r²SCAN with the RPA's correction run on cubic Pt7Ge [Fm-3m, #225], neutral Pt vacancy finished: RPA-corrected platinum vacancy formation energy = 0.86 eV
r²SCAN with the RPA's correction run on NdPt3Be2 [P6/mmm], neutral Pt vacancy finished: RPA-corrected platinum vacancy formation energy = 3.23 eV